First-principles data

Compound, Case, Theory, Remark, Energy relative to the wurtzite film [meV per formula unit]
"Zn/Ti co-substituted AlN in the layered hexagonal phase, kept flat, with cation-site fractions of 8.33% and 8.33%, respectively", "clamped to the wurtzite phase's (0001) plane at +2% biaxial strain, one quasi-random Al40Zn4Ti4N48 cell", DFT-PBEsol, not checked against measurements, 189.3